Calculated properties

tetragonal LaNbO$_{4}$ by HSE06 -> formation enthalpy -3.34 eV per atom
Zr$_{2}$TiN [No. 194] by LDA (remark: doubtful: it includes the strain energy of another functional's geometry) -> formation enthalpy -1.03 eV per atom